First-principles data

With r2SCAN meta-GGA, we obtain for La2CuGa3 (P6/mmm) a modulus of rigidity (G) of 39 GPa and a Young's modulus of 100 GPa.
With r²SCAN+rVV10, we obtain for Nb6Hg2Ga2C3 (P-3m1) a computed electronic band gap of 0.00 eV.